{"compound": "In2GaAl2BAs6", "space_group": "P1", "system": "Cm order with 50% unlike pairs", "method": "DFT-PBEsol", "configurational energy relative to the ordered Cm structure containing 30% unlike pairs [meV per atom]": -1.048}